DFT results

With r2SCAN meta-GGA, we obtain for Ti<sub>4</sub>Mn<sub>3</sub>Ru [Pmmm, No. 47] an atomic volume of 14.0 Å3/atom.
With r2SCAN meta-GGA, we obtain for La<sub>3</sub>Ga<sub>5</sub>O<sub>12</sub> [Ia-3d, No. 230] a conduction-band density-of-states effective mass of 0.35 mₑ, an effective conduction band density of states (300 K) of 5.2e+18 cm^-3, an energy separation between the two lowest conduction bands of 0.89 eV, an effective mass of holes of 4.2 mₑ, a hole density-of-states effective mass of 3.4 mₑ and an effective density of states in the valence band at 300 K of 1.6e+20 cm^-3.
Calculations on C30H38N4O6S2 [P-1] with r2SCAN+rVV10 yield a m<sub>e</sub>* along a of 2.5 mₑ and a m<sub>e</sub>* at 2° from the (010) plane normal of 39 mₑ.
With r2SCAN meta-GGA, we obtain for Ba<sub>6</sub>Au<sub>3</sub>Sb [P2<sub>1</sub>/m, No. 11] a principal component of the electric field gradient at the antimony site of -4.67 ×10²¹ V/m², an asymmetry parameter of the electric field gradient at Sb of 0.36, a magnitude of the Sb quadrupole coupling constant of 61.3 MHz and a highest zero-field quadrupole resonance frequency of the Sb nuclei of 18.0 MHz.